{"formula": "TiNbCrIr", "sg": "F-43m", "xc": "r²SCAN", "average Bader charge of Ti [e]": 1.39, "average Bader charge of Nb [e]": 1.00, "average Bader charge of Cr [e]": -0.10, "average Bader charge of Ir [e]": -2.29}
{"formula": "Sc5Co4Zn", "sg": "P4/mmm, tetragonal", "xc": "r²SCAN", "maximum integrated spin magnetization within an atomic sphere [Bohr magnetons]": 1.26}
{"formula": "CeClF3", "sg": "C2/m, monoclinic", "xc": "r²SCAN shifted to the HSE06 gap", "computed offset of the absorption onset above the band gap [eV]": 0.13, "lowest photon energy with direct absorption coefficient α_dir ≥ 10 μm⁻¹ [eV]": 2.79, "linear absorption coefficient (direct transitions, 589 nm) [per μm]": 0.00, "ideal PCE at 0.5 μm absorber thickness (direct transitions only) [%]": 11.0}
{"formula": "K2BeS2", "sg": "Ibam, orthorhombic", "xc": "r²SCAN", "a-axis electron effective mass [mₑ]": 0.33, "electron mass parallel to the b-axis [mₑ]": 0.36, "electron mass parallel to the c-axis [mₑ]": 0.44}
{"formula": "GeSe2F5", "sg": "C2/m, monoclinic", "xc": "r²SCAN+rVV10", "stiffness coefficient c44 [GPa]": 19.3, "stiffness coefficient c55 [GPa]": 13.3, "stiffness coefficient c66 [GPa]": 18.0, "stiffness coefficient c15 [GPa]": 1.4, "stiffness coefficient c25 [GPa]": 11.4, "stiffness coefficient c35 [GPa]": 15.1}
{"formula": "Na2MnGe2S6", "sg": "Cc, monoclinic", "xc": "r²SCAN", "electron mass parallel to the b-axis [mₑ]": 0.48, "me* (7° from [100]) [mₑ]": 0.82, "effective electron mass at 7° to the ab-plane normal [mₑ]": 9.3}
{"formula": "SrYSi4N7", "sg": "P63mc, hexagonal", "xc": "r²SCAN", "ΔEf [eV per atom]": -1.5}
{"formula": "BaMn2O4(O2)2", "sg": "Fddd, orthorhombic", "xc": "r²SCAN shifted to the HSE06 gap", "long-wavelength limit of the optical refractive index n∞": 2.20, "optical dielectric constant": 4.86, "RI at 589 nm": 2.50, "long-wavelength birefringence": 0.506, "double refraction for 589 nm light": 0.784, "lowest photon energy with direct absorption coefficient α_dir ≥ 1 μm⁻¹ [eV]": 2.32}